Computed values

Within r2SCAN meta-GGA, TmWIr8 (P4/m) (remark: 4f moments left out) is found to have a magnetic moment per atom of 0.00 Bohr magnetons per atom.
Within HSE06 hybrid DFT, AgBiCl6Cs2 double perovskite (Fm-3m) is found to have a calculated smallest direct gap of 3.91 eV, a ρ_calc of 4.09 g cm⁻³ and a formation energy with respect to competing phases of -10 meV per atom.
AgKTe2 (I4/mmm) was studied in HSE06 hybrid DFT, where its calculated VBM–CBM gap equals 0.00 eV.
CrCuF6Rb (C2) was studied in r2SCAN meta-GGA, where its largest atomic magnetic moment equals 2.36 μB, its net magnetization equals 0.00 T and its energy of the lowest non-ferromagnetic order relative to the ferromagnetic state equals -16 meV per magnetic atom.
Cl4CsMn (R-3) was studied in r2SCAN+U+rVV10, where its enthalpy of formation equals -1.65 eV/atom.
Experimentally, OZn (zincite, P63mc) has a bulk modulus of 138.9 GPa (polycrystal, 298 K, isothermal, 99% dense, ultrasonic interferometry). B3 OZn was studied in r2SCAN+rVV10, where its bulk elastic modulus equals 154 GPa.
LiRbS4Sc2 (R-3m) was studied in r2SCAN+rVV10, where its magnetic moment per atom equals 0.00 Bohr magnetons per atom.
BaFeAlTe4 (Imm2) was studied in HSE06 hybrid DFT, where its calculated smallest direct gap equals 0.38 eV.